monoclinic Zn3CuRb2F12 (space group P21/m, #11) by r2SCAN → n(F 2p) per atom summed over filled states 5.7, F 2p-band center vs. EF (occupied states) -2.55 eV
La2AgAl2 (space group C2/m) by r2SCAN → elastic modulus c44 32.2 GPa, elastic modulus c55 12.6 GPa, elastic modulus c66 25.3 GPa, elastic modulus c15 5.6 GPa, elastic modulus c25 -1.0 GPa, elastic modulus c35 11.8 GPa
monoclinic Bi4Mg2Sr3 (space group C2/m, #12) by r²SCAN+rVV10 → elastic modulus c46 4.6 GPa
orthorhombic FeMnSb (space group Pnma, #62) by r2SCAN → N(EF) with SOC 0.32 per eV per atom
monoclinic Sb2TeS2 (space group C2/m, #12) by r²SCAN+rVV10 → band center ε_5p − E_VBM of occupied Te states -2.36 eV, n(S 3p) per atom summed over filled states 4.5, band center ε_3p − E_VBM of occupied S states -2.82 eV
francisite-type BiCu3O8Se2Br by r²SCAN+rVV10 → electron effective mass along the a axis 1.4 m₀, electron m* (∥ b) 1.6 m₀, electron effective mass along c 3.9 m₀
tetragonal ScNd2Si2 (space group P4/mbm, #127) by r2SCAN → abs. cross section per particle volume (small sphere in water, 400–700 nm) 16 μm²/μm³, abs. cross section per particle volume (small sphere in water, 700–1350 nm) 5.0 μm²/μm³
ternary skutterudite Rh2Ge3S3 (space group R-3, #148) by r2SCAN → ratio of bulk to shear moduli (K/G) 1.60, compressional wave velocity 6.11 km/s, transverse sound velocity 3.57 km/s, mean sound speed 3.96 km/s, Debye temp. 450 K, glass limit of κ_lat 1.1 W m⁻¹ K⁻¹